First-principles data

rev-vdW-DF2 gives the band of the N-H stretch of weakly hydrogen-bonded NH bonded to three Ga (6 modes per cell) on GaN(10-10) with all Ga on-top sites singly occupied by OH and all N on-top sites by H (A_cell = 1.0 nm²) a mean bond length ⟨r⟩ of the stretching bonds of 1.037 Å.
PBEsol predicts that the band of the O-H stretch of OH bonded to Si (2 modes per cell) at the reacting site before the step Hf-O-H* + HfCl4 → Hf-O-HfCl3* + HCl (earlier: HfCl4 binds at O-H and loses Cl as HCl, then H2O replaces the grafted group's Cl with OH, releasing HCl (three times)) on hydroxylated α-cristobalite SiO2(101) (single silanols, 4.9 OH/nm²) (A_cell = 1.6 nm²) has a mean bond length ⟨r⟩ of the stretching bonds of 0.976 Å.
PBEsol predicts that the band of the antisymmetric Si-H stretch of SiH3 bonded to Ge (4 modes per cell) at the reacting site after the step Si2H6(g) → SiH3* + SiH3* (at the two atoms of one dimer (bare Ge and bare Ge)) on Ge(001)-2×1 with all other surface sites capped by H (A_cell = 2.6 nm²) (remark: the product may have lower forms) has a mean bond length ⟨r⟩ of the stretching bonds of 1.500 Å.
PBEsol predicts that the band of the N-H stretch of weakly hydrogen-bonded NH2 bonded to Hf and Si (the higher in wavenumber of 2 such; one mode per cell) at the reacting site after the step N-HfCl3* + NH3 → N-HfCl2(NH2)* + HCl (earlier: HfCl4 binds at N-H and loses Cl as HCl) on β-Si3N4(0001) with 6.0 NH2 and 6.0 NH per nm² (1.5 nm² cell) (remark: the product may have lower forms) has a mean bond length ⟨r⟩ of the stretching bonds of 1.027 Å.